Computed values

- FeCoSi4 (R-3m), 10 GPa: optB88-vdW electronic density of states near the Fermi level (within about 0.2 eV) 0.567 states/eV per atom